DFT results

crystal, symmetry, case, theory, remark, result
CH3CH2OH* → CH3CH2O* + H* step on an Ir(111) slab with 2.5 Me-amd per nm² already adsorbed, -, "1.61 nm² cell, Me-amd: N,N'-dimethylacetamidinate", r2SCAN+rVV10//rev-vdW-DF2, the same calculation in rev-vdW-DF2 missed its lab check on clean surfaces' barriers; any barrier to entering the layer is left out, transition-state energy relative to the gas-phase reactant -0.25 eV
orthorhombic NiGe (nickel germanide), "Pnma, #62", "MnP-type structure, axes b < a < c, in shear on (010) along [100], other stresses relaxed", r2SCAN, -, E_strain at shear strain γ = 18.6% 141.4 meV/atom; E_strain at shear strain γ = 21% 168.3 meV/atom
gaseous GaCl2(NiPr2), -, name: dichloro(diisopropylamido)gallium, ωB97M-V//ωB97X-D3(BJ), not checked against measurements; the ion is at best metastable, adiabatic ionisation potential (AIP) 7.87 eV
InP (indium phosphide), -, "N_P–V_P center, charge 0, spin 1/2, about C1 symmetry, nucleus: P with 4 In at 2.54 to 2.58 Å, 6.64 Å from the atom with the most spin", DD-PBE0 on HSE06 geometries, this charge is never the stable one; the isotropic part lacks core polarization, isotropic ³¹P hyperfine coupling constant 66.6 MHz; dipolar ³¹P hyperfine coupling T (A∥ = A_iso + 2T) 6.63 MHz
the transition state of the gas-phase protolysis ReCl5 + HI → ReCl4I + HCl, -, triplet path, ωB97X-V, -, breaking Re–Cl bond length 2.47 Å; Mayer bond index of the breaking Re···Cl bond 0.65; breaking H–I bond length 1.83 Å; Mayer bond index of the breaking H···I bond 0.56; forming Re–I bond length 2.94 Å; Mayer bond order between the bond-forming Re and I atoms 0.60
amorphous Ga2O3 (a-Ga2O3), -, "Ga atom (neighbours O at 1.81, 1.92, 1.97 and 2.05 Å; H at 1.70 Å; nearest metal Ga at 3.01 Å; 1.7 Å from the defect) at an O vacancy holding one H (charge 0; as H on metal; the missing O was bonded to 3 Ga; nearest metals Ga at 1.9 Å, Ga at 2.2 Å, Ga at 2.3 Å, Ga at 3.0 Å and Ga at 3.5 Å)", HSE06 on r2SCAN geometries, a learned potential made the glass; this form is never the stable one in HSE06, integrated s spin density within the atom's PAW sphere 0.010 electrons; np↑ − np↓ within the atomic PAW sphere 0.011 electrons; local d spin magnetization in the PAW sphere 0.003 electrons
hydroxylated (101) face of α-cristobalite SiO2 with 4.9 OH nm⁻² present as single silanols, -, "band of the symmetric C-H stretch of CH3 bonded to Si (2 modes per cell) at the reacting site after the step O-H* + SiMe3(OMe) → O-SiMe2(OMe)* + CH4, 1.6 nm² cell", rev-vdW-DF2, such values missed their lab check in r2SCAN+rVV10; the product may have lower forms, intensity-weighted ⟨ν̃_harm⟩ 2940 cm⁻¹
the aqueous cleavage of the Sn-O bond of Sn(OH)-OSnOH (a cluster model of SnO) by OH⁻, -, "3 further explicit waters, etchant at 1 mol/L, hydrolysis", ωB97M-V/SMD//B3LYP-D4, "this method missed its lab check; includes the metal's uptake of water; the metal may hold too few waters; forms with a further bridge, which can be much lower, were left out", ΔG of the reactant complex vs. separated reactants (25 °C) -101.3 kJ/mol; G(product complex) − G(separated reactants) at 25 °C -81.6 kJ/mol
inverse spinel zinc orthostannate, "P4122, #91", point defect Si_i, DD-RSH-CAM, the guest may have taken a host atom's site; this charge state isn't settled, dNN(Si–O) at q = +4 1.77 Å
the reaction NH2* → NH* + H* on Al-terminated NiAl(100), -, -, harmonic transition-state theory on RPBE//rev-vdW-DF2, -, lg(k_fwd/s⁻¹) at 200 °C 0.9; lg(k_fwd/s⁻¹) at 300 °C 3.1; lg(k_fwd/s⁻¹) at 400 °C 4.6; base-10 logarithm of the per-site reverse rate constant in s⁻¹ at 300 °C and unit coverages 5.2
"bare cubic TaN(100), distorted", -, "C atom (bonded to 3 H and C; one of 2 alike) of intact adsorbed acetylacetone (enol), coverage 0.65 per nm²", PBEsol ΔSCF on r2SCAN+rVV10 geometries, "not checked against measurements; the thin slab distorts; the surface is metastable, as it has a lower form; the slab is probably too thin, so it may be 0.4 eV off; at best metastable, as a reacted form is lower", "core-level C 1s binding-energy shift (relative to C bonded to 3 H and C in gaseous Hacac, a mean over 2 such atoms, after adding the adsorbate-free surface's work function) -2.34 eV"
WN, Pm-3m, Sb migration by the interstitial mechanism, PBEsol on r2SCAN geometries, not checked against measurements, "barrier to long-range 3D migration 4.85 eV; dissolution energy of Sb at the rate-limiting saddle point (reference: bulk antimony) 9.99 eV; ΔE (true interstitial − most stable form, on a host atom's site) 0.87 eV; direct interstitial hopping barrier (no intermediate substitutional configuration) 3.99 eV"
orthorhombic Ni2Si (dinickel silicide), "Pnma, #62", "vanadium substituting for Ni, the lowest of the inequivalent sites", RPBE on r2SCAN geometries, -, "V site moment, m(V) 0.91 Bohr magnetons"
perovskite BaZrO3 with 2 La for Ba and 1 Ba vacancy in 8 formula units, -, "lowest arrangement found, stress-free, space group Pm", PBEsol, not checked against measurements, "lowest zone-center optical phonon frequency of the 39-atom cell without LO-TO splitting 48 cm⁻¹; highest long-wavelength optical phonon frequency (39-atom cell, no longitudinal-transverse splitting) 784 cm⁻¹"
"NH2/NH-terminated β-Si3N4(0001) (6.0 NH2/nm², 6.0 NH/nm²)", -, "etch step (*N)2(*NH)SiBr + HF(g) + H2O(g) → (*N)2SiBrF···*NH2 + H2O(g) (HF adding across the Si-N back bond (to *NH), with H2O as the proton's relay), 1.50 nm² cell", HSE06-D3(BJ)//r2SCAN+rVV10, not checked against measurements; a proton is already shared or passed in the adsorbed state, energy change on co-adsorbing the two unreacted molecules (negative means bound) -1.34 eV
fluorinated m-HfO2(001) with 7.6 bridging F/nm², -, "C atom (bonded to O and 2 C; one of 2 alike) of intact adsorbed acetylacetone (enol), coverage 0.95 per nm²", r2SCAN ΔSCF on r2SCAN+rVV10 geometries, "its lab check passed, but had no case like this; one of several forms of this termination; the surface is metastable, as it has a lower form; less sure, as electrons probably drifted into a level that the hole pulls down", "EB(C 1s) (adsorbate-free surface E_vac = 0, calibrated to one experimental line) 293.51 eV"
substitutional antimony on an ruthenium site in a-Ru46W28N26, -, mean over sites, r2SCAN, a learned potential made the glass, "net Bader charge of Sb 0.33 e; atoms-in-molecules (AIM) volume of Sb 17.4 Å^3; magnetic moment of the antimony atom, m(Sb) 0 Bohr magnetons; shortest Sb–X distance (X = any atom) 2.46 Å"
bare GaN(10-10), -, "ordered monolayer of the carboxylic acid C7H6O2 (R-COOH → RCOO* + H*, R = phenyl, H* on a surface anion)", optB88-vdW on rev-vdW-DF2 geometries, this kind of calculation missed its lab check, "optimal packing density among 2.43, 3.04 and 4.06 (lowest energy per molecule) 3.04 molecules/nm²"
non-crystalline Na2Si2O5, -, "one He atom, at one cell's bottleneck, in a ring of 1 Na, 5 Si and 6 O atoms, centred 1.51 Å from the nearest atom of the undisturbed glass, closest contact He to Na 2.01 Å", transition-state theory on r2SCAN+rVV10, "not checked against measurements; a learned potential made the glass; the top is approximate, as no saddle converged; uncertain by an order of magnitude or more; a real film may be far more permeable", log10 of that cell's dilute-gas permeability in mol/(m s Pa) at 25 °C -24.2; log10 of that cell's dilute-gas permeability in mol/(m s Pa) at 200 °C -20.0; log10 of that cell's dilute-gas permeability in mol/(m s Pa) at 400 °C -17.9
interstitial F at the coherent interface of C54 TiSi2(001) with O-terminated α-quartz SiO2(0001), -, "one solute atom per 0.59 nm², matched at 1:1 surface cells, rotated by 0.1°, SiO2 strained by -2.9% and -3.4%, with a the shortest axis and c the longest", PBEsol, "the same calculation in r2SCAN missed its lab check; an idealized interface, with no sites tried inside the SiO2; the fracture surfaces are metastable; the conductor would break within itself first; the bare oxygen-rich face may have a lower form", "Rice-Wang change in work of separation per solute atom, solute on the TiSi2 fracture surface (negative if embrittling) -1.87 eV"
alpha-MoO3, Pnma, "Br on O's site, on the 4c site with 1 Mo neighbours at a mean 1.67 Å, with the pure elements as reservoirs", rev-vdW-DF2 with HSE06 band edges, a lower state may be missing; not converged with the cell's size; not checked against measurements, formation energy (EF = Eg/2) 1.99 eV; lowest-formation-energy charge state at midgap 1 e
interface-adjacent O interstitial in the SiO2/GaN(1-100) heterostructure, -, "0.5 Å into the amorphous SiO2 from interface 1, bonded to 2 Si at charge 0, bonded to 2 Si at charge -2", HISS, one site in one model; the defect moves or rebonds away from this site; not converged with the cell's size; the same calculation in HSE06 missed its lab check, effective U for charge state -1 -1.04 eV
interstitial H in amorphous In-Sn-Zn-O with an In:Sn:Zn atomic ratio of 4:1:1, -, 150-atom sample no. 2, r2SCAN + transition-state theory, "a learned potential made the glass; the activation energy is too high, to judge by measurements on In-Ga-Zn oxides", "activation energy of diffusion for the defect in the +1 charge state, 100–400 °C 1.00 eV; log10 of the diffusion pre-exponential factor D0 in cm²/s, charge state +1, 100 to 400 °C -2.1"
4H-silicon carbide, "P63mc, #186", "N_i–N_i center, in its lowest form at each charge", r2SCAN, not checked against measurements, "relaxation volume in charge state 0 18.8 Å^3; dE_f/dε for biaxial strain in the (001) plane, tension positive, q = 0 -510 meV/%; strain derivative of the defect formation energy for uniaxial stress along [100] (tensile strain positive), charge state 0, minimum over defect orientations -392 meV/%; strain derivative of the defect formation energy for uniaxial stress along [100] (tensile strain positive), charge state 0, maximum over defect orientations -94 meV/%"